DFT results

With r2SCAN, we obtain for Zr<sub>2</sub>BiSb (space group R3m) (-2.25% uniaxial strain along [0001], other dimensions held) a lowest zone-center optical phonon frequency (negative if imaginary) of 110.4 1/cm.